Calculated properties

Zn substituting for Al (ZnAl) in Ni2AlO4 (I41/amd, #141) (1-in-4 replacement) was studied in PBEsol, where its substitution energy equals 3.39 eV.
Within PBEsol, Sn substituting for Li in ferroelectric LiNbO3 (R3c) (1 in 8) is found to have a substitution energy of 4.23 eV.
Al substituting for Si (AlSi) in gittinsite (CaZrSi2O7) (1-in-6 replacement) was studied in r2SCAN, where its substitution energy equals 2.54 eV.
Within vdW-DF-C09, Cd substituting for Ga (CdGa) (site 3 of 4) in ordered GaP0.125As0.875 (P2, #3) (1-in-16 replacement) (remark: doubtful: it includes the strain energy of another functional's geometry) is found to have a substitution energy of 1.12 eV.
Within MACE-MPA-0 (machine-learned potential), Fe substituting for Cu (FeCu) in lautite (CuAsS) (Pnma, #62) (1-in-8 replacement) is found to have a substitution energy of 0.64 eV.
Within r2SCAN, Sb substituting for Ca in RbCaH2F (P4/mmm) (1 in 6) is found to have a substitution energy of 4.88 eV.
Within SCAN+rVV10, I substituting for Se (next to 6 Bi) in Bi5SbSe2Te7 (P1) (1 in 4) (remark: doubtful) is found to have a substitution energy of 0.31 eV.
Within MACE-MPA-0 (machine-learned potential), Mn substituting for Ti (MnTi) in TiTa2W5 (I4/mmm, #139) (1-in-4 replacement) is found to have a substitution energy of 0.59 eV.